First-principles data

formula, space group, system, method, result
Al3As2P, No. 36, -, PET-OMat-S (machine-learned potential), heat of formation -0.53 eV per atom
GaZnAlO4, R3m, "neutral Ga-on-Zn antisite, 28-atom cell", DFT-PBEsol, average nearest-neighbor outward relaxation at the defect site -0.086 Å; displacement d_max of the most displaced host atom 0.102 Å